First-principles data

We ran LDA on monoclinic WMoSSe$_3$ (space group Cm) and found that its directionally averaged hole effective mass (harmonic mean) is 0.852 m_e.

We ran PBEsol on ordered Ba0.5Sr0.5HfO3 (space group I-42m, no. 121) (remark: doubtful) and found that its directionally averaged hole effective mass (harmonic mean) is 1.496 m_e.

When monoclinic aluminum scandium oxide (AlScO$_3$) (space group C2/m) is calculated with PBE (remark: doubtful), the directionally averaged hole effective mass (harmonic mean) is 2.274 m_e.

When monoclinic indium gallium aluminum nitride (In$_2$Ga$_3$AlN$_6$) (space group Cm) is calculated with RPBE, the directionally averaged hole effective mass (harmonic mean) is 0.403 m_e.

When Sn2AsBr (space group Pmn21) is calculated with GLLB-SC, the directionally averaged hole effective mass (harmonic mean) is 0.315 m_e.

We ran PBE on monoclinic Al$_5$InAs$_5$P (space group Cm) and found that its directionally averaged hole effective mass (harmonic mean) is 0.236 m_e.

When trigonal cesium tin lead bromide (Cs$_3$Sn$_2$PbBr$_9$) (space group P-3m1) is calculated with vdW-DF-C09, the directionally averaged hole effective mass (harmonic mean) is 0.052 m_e and the formation energy referenced to the Pm-3m phases of CsPbBr$_3$ and CsSnBr$_3$ is 0.713 meV/atom.

When rhombohedral Cu$_3$AgSO (space group R3m) is calculated with PBE, the directionally averaged hole effective mass (harmonic mean) is 0.671 m_e, the Voigt–Reuss–Hill shear modulus is 8.45 GPa, the E$_{VRH}$ is 24.04 GPa, the Γ-point frequency of the computational cell's topmost phonon branch is 531.7 cm^-1, the Poisson's ratio (Hill) is 0.423 and the longitudinal sound velocity v$_l$ (polycrystalline) is 3.361 km s⁻¹.